{"compound": "ZrK2Te3", "space_group": "P2_1/c", "method": "hybrid DFT (HSE06)", "calculated least direct gap [eV]": 0.73, "calculated band gap with spin-orbit coupling [eV]": 0.63}
{"compound": "CdCuAgSiTe4", "space_group": "I-4", "method": "hybrid DFT (HSE06)", "calculated least direct gap [eV]": 1.17, "calculated band gap with spin-orbit coupling [eV]": 0.94}
{"compound": "ZnCd2S3", "space_group": "Imm2", "method": "hybrid DFT (HSE06)", "calculated least direct gap [eV]": 2.41}
{"compound": "BiBr3", "space_group": "Pnma", "system": "without spin polarization", "method": "DFT (r2SCAN)", "calculated least direct gap [eV]": 3.25}